DFT results

C40 NbSi2(0001)–TaN(111)–C40 NbSi2(0001) junction with the rock-salt TaN layer 7 atomic planes thick and terminated by Ta, lowest layer named first, shared in-plane supercell holding 3:7:3 surface cells, peak strain 0.6%, angle between close-packed rows across the lower interface 17°, across the upper 17° by r2SCAN (remark: this method missed its lab check; an idealized interface; it has moments that may be an artifact) → work of adhesion between the lower NbSi2 and the TaN 4.63 J m-2